F atom transfer from adsorbed SiCl3F to the Si-terminated Mo3Si(110) surface, leaving SiCl3* was studied in RPBE//rev-vdW-DF2 (remark: DFT didn't follow the whole path), where its apparent activation barrier, referenced to the gas-phase reactant equals 0.96 eV.
the reaction Rh(acac)3* → Rh(acac)2* + acac* on Rh(111) precovered with 2.5 CH3 per nm² (1.57 nm² cell, acac: acetylacetonate) was studied in r2SCAN+rVV10//rev-vdW-DF2 (remark: the same calculation in rev-vdW-DF2 missed its lab check on clean surfaces' barriers; the layer rearranges into a higher form than its reference, and a lower one may exist; the search may have missed a lower arrangement of the layer; any barrier to entering the layer is left out; DFT didn't follow the whole path; the saddle is mainly another motion than the bond's breaking; the slab's lower magnetic state isn't used), where its apparent activation barrier, referenced to the gas-phase reactant equals -1.68 eV.